4H-SiC (P6_3mc), defect pair of a Ge dopant on a Si site and a Be dopant on a Si site (Ge(Si)–Be(Si)), 4H polytype, charge -2, on the Si site with 4 C at 1.89 to 1.90 Å, atom: Be with 4 C at 1.87 to 1.92 Å, part of the defect by r2SCAN ΔSCF (remark: such values missed their lab check, which had only other elements) => Be 1s XPS chemical shift vs. Be on the Si site (q = -2) -0.07 eV
the aqueous cleavage of the Si-O bond of Si(CF3)(OH)2-OSiH3 (a cluster model of a low-k film or a silane's monolayer) by HF, 3 further explicit waters, etchant at 1 mol/L, associative path by ωB97M-V/SMD//B3LYP-D4 (remark: this method missed its lab check) => maximum Gibbs energy rise from the reactants or any minimum to a later transition state at 25 °C 29.2 kJ mol⁻¹, log10 of the Eyring rate constant per bond (s⁻¹) at 25 °C and 1 M etchant 7.7, log_10 of the second-order transition-state theory rate constant per bond in M⁻¹ s⁻¹ (25 °C, dilute limit) 7.7
hexagonal La2O3, defect pair of an O vacancy defect and a Si dopant on a La site (v(O)–Si(La)), charge +2, spin 1/2, on the O site with 6 La at a mean 2.73 Å, about Cs symmetry, nucleus: La with 6 O at 2.32 to 2.70 Å, 4.14 Å from the atom with the most spin, mean of 2 alike by DD-PBE0 on HSE06 geometries => N↑ − N↓ in the atom's Voronoi cell 0.099 electrons
rhombohedral LaAlO3 (R-3c), vacancy of Al, net spin 1 μB at charge -2 and 0 μB at charge -3 by HISS (remark: one charge is never the lowest (negative U); such values missed their lab check) => vertical photoluminescence energy for electron capture at charge -2 3.24 eV, E_abs for hole photoemission to the valence band from q = -2 (vertical) 2.92 eV
the reaction Al(Me-amd)(CH3)2* → Al(Me-amd)(CH3)* + CH3* on Al/Sc-terminated Al3Sc(111), Me-amd: N,N'-dimethylacetamidinate by harmonic transition-state theory on optB88-vdW//rev-vdW-DF2 (remark: the same calculation in rev-vdW-DF2 missed its lab check on barriers) => log10 γ at 300 °C, γ = reaction probability per gas-surface collision -0.3
reaction Ir(hfac)(CO)2* → Ir(CO)2* + hfac* on Ir(211) precovered with 2.2 B per nm², 1.82 nm² cell, hfac: hexafluoroacetylacetonate by harmonic transition-state theory on optB88-vdW//rev-vdW-DF2 (remark: the same calculation in rev-vdW-DF2 missed its lab check on clean surfaces' barriers; DFT didn't follow the whole path; may be too fast, as any rise to the separated fragments isn't counted) => log10 k_fwd (s⁻¹) at 200 °C 3.8, log10 k_fwd (s⁻¹) at 300 °C 5.4, log10 k_fwd (s⁻¹) at 400 °C 6.6, log10 γ at 300 °C, γ = reaction probability per gas-surface collision 0.0
amorphous In-Ga mixed oxide with a molar In-to-Ga ratio of 1:5, O atom (bonded to 3 Ga; 2.84 Å from the defect) at an O vacancy with one H 3.2 Å away (charge -1; as H on metal; the missing O was bonded to 3 Ga; the metals nearest to the vacant site are Ga at 1.6 Å, In at 1.8 Å, Ga at 2.1 Å, Ga at 3.1 Å and Ga at 3.4 Å) by DFT-r2SCAN (remark: not checked against measurements; a learned potential made the glass; metals trap two of the electrons, and in HSE06 such forms are almost never as stable as charge +1; without the cell's charged background, about 0.2 eV higher per unit of positive charge; with the core hole its sign may differ) => O 1s binding energy shift in the initial-state approximation, relative to the O mean in the pristine film 0.67 eV, initial-state oxygen 1s core-electron binding energy minus that of the same atom without the defect 0.42 eV
hydroxylated (-111) surface of monoclinic HfO2 with 2.3 terminal OH/nm² and 2.3 bridging OH/nm², band of the bend of OH bonded to two Hf (the highest in wavenumber of 7 such; one mode per cell) at the reacting site before the step O-H* + O-Hf(OH)3* → (O)2Hf(OH)2* + H2O (earlier: HfCl4 binds at O-H and loses Cl as HCl, then H2O replaces the grafted group's Cl with OH, releasing HCl (three times)), computational cell 1.3 nm² in area by r2SCAN+rVV10 (remark: not checked against measurements) => IR band intensity per simulation cell (electric field along the surface normal) 1.0 km/mol